monoclinic Zr4Al2SbP (space group Pm, #6) | MACE-MPA-0 (machine-learned potential) | volume 19.4 Å³ per atom
TaMoGeSi3 (space group Amm2), -0.75% biaxial strain in the (001) plane | PET-OMAD-S (machine-learned potential) | volume 14.1 Å³ per atom
trigonal ordered Ge0.125Si0.875 (space group P3m1, #156) | r²SCAN | volume 20.4 Å³ per atom
rhombohedral Co6Cu (space group R-3m, #166), +2% isotropic strain within the (0001) plane | CHGNet 0.3.0 (machine-learned potential) | volume 11.3 Å³ per atom